DFT results

DFT-r2SCAN run on LaYO3 (P-3m1, trigonal), at 2.5 GPa finished: unit cell dimension a = 3.784 Å, lattice parameter c = 11.85 Å, volumetric mass density = 6.233 g/cc, mean nearest-neighbor separation = 2.338 Å, minimum first-shell coordination distance d_min of O = 2.250 Å, d_max from O to its first coordination shell = 3.131 Å
DFT-r2SCAN run on In2GaAsP2 (Imm2) (remark: without LO-TO splitting) finished: ω_max(Γ) = 355 cm-1